compound  space group  system  method  remark  most stable charge state at the dislocation core with the Fermi level at mid-gap [e]  lowest-formation-energy charge state in the bulk crystal, EF at midgap [e]  ε(+1/-1) − E_VBM,bulk at the core [eV]  +1/0 charge-state transition energy in the bulk crystal, away from the dislocation, referenced to the bulk valence band edge [eV]  0/-1 charge-state transition energy in the bulk crystal, away from the dislocation, referenced to the bulk valence band edge [eV]
cubic SiC  F4̄3m  Si-site In in the core of the 90° Si-core Shockley partial, Burgers vector 1/6⟨112⟩, line along ⟨110⟩, glide plane (111), core structure: glide set, with the double-period reconstruction, one defect per 12.3 Å of line  HSE06 on r2SCAN geometries  not checked against measurements  1  -1  1.16  0.03  0.47